First-principles data

HSE06 run on GaInK2S4 (No. 82) finished: mean electron mass = 0.35 electron masses
LDA run on HgMgO2 (No. 166) finished: mean electron mass = 0.42 electron masses